DFT results

- C40 chromium disilicide: DFT-r2SCAN density 5.17 g/cm³, energy above competing phases 21 meV/atom, cohesive energy 4.51 eV/atom [experimental value: density 4910 kg/m³ (C40)]
- As1 Ca1 Ni2 Sn1 in I4mm, no. 107, (102) slab, without spin polarization: DFT-r2SCAN surface energy 0.84 J/m2
- In3CrF6 in Pnnm, double counting: following, bands: r2scan, kelvin: 600: r2SCAN+DMFT at 600 K, paramagnetic paramagnet's largest lasting local moment along one axis by DMFT 2.93 μB, largest instantaneous local moment along one axis by DMFT 3.01 μB
- Au1 P1 Sr1 in P63/mmc, no. 194: DFT-r2SCAN formation energy -1.05 eV/atom